Calculated properties

ordered In0.4Ga0.6P in R3m
functional: PBEsol
a-axis lattice constant: 3.967 Å
cell parameter along the c axis: 48.83 Å
density: 4.444 g/cm3
average nearest-neighbor distance ⟨d_NN⟩: 2.400 Å
shortest In–X distance (X in the first shell): 2.485 Å
maximum first-shell bond length around indium: 2.540 Å

Ge2SbScTe5 in P3m1, lattice fixed to that of Ge2SbGaTe5
functional: LDA
remark: doubtful: the gap is so narrow that the bands may be crossed or inverted
calculated lowest direct bandgap: 0.136 eV

YB5C in P4mm
functional: LDA
remark: doubtful: it includes the strain energy of another functional's geometry
formation enthalpy: -0.19 eV atom⁻¹

ordered Hf0.5Zr0.5N in P-6m2, -1.5% (0001) biaxial strain
functional: PBE
calculated electronic band gap: 0.00 eV

HfSnSe4 in P4/mmm, lattice fixed to that of HfVSe4
functional: LDA
electronic density of states near the Fermi level (within about 0.2 eV): 0.468 states/eV per atom

ordered TiCl1.5I1.5 in Pm, uniaxially strained by +2.25% along [010]
functional: PBE+D3(BJ)
volume per atom: 29.9 Å^3/atom

w-boron nitride in P63mc, uniaxially strained by -0.8% along [11-20]
functional: GW (G0W0 from PBE)
calculated electronic band gap: 6.69 eV
expt.: unstrained BN (hexagonal, P63/mmc): band gap 5.9 eV

KIn2CSb in P4mm, +3% (001) biaxial strain, out-of-plane dimension fixed
functional: r²SCAN
remark: doubtful
E(ε) − E(0): 12.35 meV per atom

ordered Ga0.25Al0.75N in Cm, +1.2% (001) biaxial strain
functional: PBEsol
volume per atom: 10.9 Å^3/atom

Cs2MnS2 in Ibam
functional: r²SCAN
maximum atom-resolved spin moment: 4.356 μB

Hf2ZrO6 in P-3m1, under 15 GPa
functional: PET-OMAD-S (machine-learned potential)
volume per atom: 10.1 Å^3/atom

AlB3N2P2 in P3m1
functional: PBE+D3(BJ)
a-axis lattice constant: 2.702 Å
cell parameter along the c axis: 12.28 Å
density: 3.194 g/cm3
average nearest-neighbor distance ⟨d_NN⟩: 1.733 Å
shortest B–X distance (X in the first shell): 1.547 Å
maximum first-shell bond length around boron: 1.641 Å